Computed values

Formula; Case; Theory; Remark; Result
a-HfO2 with an OH site density of 6.7 sites/nm²; (diethylamino)trimethylsilane adsorbed, supercell area of 1.19 nm²; transition-state theory on rev-vdW-DF2//r2SCAN+rVV10; "not checked against measurements; one patch of a glass that a learned potential made"; "Arrhenius activation energy for molecular desorption (250 °C) 0.81 eV; lg(k_des/s⁻¹), molecular desorption, T = 150 °C 9.5; lg(k_des/s⁻¹), molecular desorption, T = 250 °C 11.3; lg(k_des/s⁻¹), molecular desorption, T = 350 °C 12.6"
InGaZnO4 in a low-density amorphous state at 4.75 g/cm³; "O atom (bonded to 2 In and 1 Ga; 3.56 Å from the defect) at interstitial H (charge +1; as a hydroxyl; nearest metals Ga at 2.5 Å, Ga at 2.7 Å, In at 2.8 Å, Ga at 3.3 Å and Ga at 3.9 Å)"; HSE06 on r2SCAN geometries; "such values missed their lab check; a learned potential made the glass; includes a lasting rearrangement of the glass"; C_Q (e²qQ/h) of ¹⁷O 6.32 MHz
a-TiO2 with an OH site density of 4.1 sites/nm²; reaction O-H* + Ru(EtCp)2 → O-Ru(EtCp)* + EtCpH (Ru(EtCp)2 = bis(ethylcyclopentadienyl)ruthenium), A = 1.46 nm², P = 10 Pa; transition-state theory on rev-vdW-DF2//r2SCAN+rVV10; "this method missed its lab check on sticking probabilities; one patch of a glass that a learned potential made"; "log10 of the net rate per site in s⁻¹ at 150 °C, ignoring competing reactions -10.0; log10 of the net rate per site in s⁻¹ at 250 °C, ignoring competing reactions -7.5; log10 of the net rate per site in s⁻¹ at 350 °C, ignoring competing reactions -6.1; log10 of the net rate per site in s⁻¹ at 450 °C, ignoring competing reactions -5.3"
Cu(111) with no preadsorbed species; "band of the C-C stretch of CH bonded to two C (mixed with the bend of CH bonded to two C; the highest in wavenumber of 3 such; 2 modes per cell) at the reacting site after the step aniline → NHPh* + H* (aniline dissociates at a bond to H), simulation cell of 0.9 nm²"; GGA-PBEsol; the product may have lower forms; ⟨d⟩ of the stretching bonds 1.398 Å